Within HSE06, a N substitutional on O (N(O)) in orthorhombic SrCa(CO3)2 (Pmc21) (site 4c at 0.21 0.49 0.04) (remark: further charges may be stable) is found to have a transition level above valence band (0/-1) of 2.86 eV and a transition level below conduction band (0/-1) of 3.93 eV.